- pristine Ni(111), ordered monolayer of the carboxylic acid C9H18O2 (R-COOH → RCOO* + ½ H2, R = octyl), 5.5 molecules/nm², 2 per cell: rev-vdW-DF2 (remark: not checked against measurements; uncertain by about 0.2 μB) change in the ferromagnetic slab's spin moment on coating 0.2 μB per molecule
- pristine Co(0001), ordered monolayer of the phosphonic acid C12H24F3O3P (R-PO(OH)2 → RPO3H* + ½ H2, R = 12,12,12-trifluorododecyl), 3.17 molecules/nm², 1 per cell: BEEF-vdW on rev-vdW-DF2 geometries (remark: not checked against measurements; uncertain by about 0.2 μB) change in the ferromagnetic slab's spin moment on coating 0.2 μB per molecule